Computed values

compound, space group, method, C44 [GPa], C55 [GPa], C66 [GPa]
Ca3SbAs, Pmmn, r2SCAN+rVV10, 24.9, 35.9, 27.8